Cs2PbSnBr4Cl2 (space group I4/mmm) was studied in AM05 (remark: doubtful: it includes the strain energy of another functional's geometry), where its energy of mixing from Cs2PbSnBr6 and Cs2PbSnCl6 in the Fm-3m structure equals 1.352 meV/atom.

Within PBEsol, Cs₂PbSnBrCl₅ (space group I4mm, #107) (remark: doubtful: the cell and its end members may not have kept one structure) is found to have an energy of mixing from Cs2PbSnBr6 and Cs2PbSnCl6 in the Fm-3m structure of 0.250 meV/atom.

Cs₂PbSnBr₂Cl₄ (space group I4/mmm, #139) was studied in PBEsol (remark: doubtful: the cell and its end members may not have kept one structure), where its energy of mixing from Cs2PbSnBr6 and Cs2PbSnCl6 in the Fm-3m structure equals 1.817 meV/atom.